{"compound": "ZnHgS₂", "space_group": "P4̄m2", "system": "with the lattice vectors of CdHgS₂", "method": "PBE+D4", "remark": "doubtful: the gap is so narrow that the bands may be inverted", "m_e* [mₑ]": 0.04}
{"compound": "InGaSe₂", "space_group": "P3̄m1", "method": "PBE+D3(BJ)", "m_e* [mₑ]": 0.08}